Q: What does HSE give for Hf0.5Zr0.5O2 (polar orthorhombic, No. 29) doped with Sr and Ta on 6.25% and 12.5% of the cation sites respectively (stress-free, one quasi-random Hf13Zr13Ta4Sr2O64 cell) (remark: not checked against measurements)?
A: The B_H is 181 GPa and the polycrystalline shear modulus in the Hill approximation is 94 GPa.

Task: estimate the ωB97X-D3(BJ) result for gaseous PdMe2(PMe3)⁺ (doublet, rearranged, cation of: dimethyl(trimethylphosphine)palladium).
Answer: shortest d(Pd–C) 2.514 Å and r(Pd-P) 2.250 Å